Simulation summary

r²SCAN+rVV10 predicts that monolayer WSe2 with an adsorbed Mo_3 cluster (most stable configuration found, no reaction with the surface) (remark: this method missed its lab check) has an energy gain per atom on clustering of isolated adatoms (positive if clustering is favorable) of 1.46 eV, an energy per atom relative to the bulk metal of 3.81 eV and an energy released per atom on forming the adsorbed cluster from free gas-phase atoms (positive if exothermic) of 2.18 eV.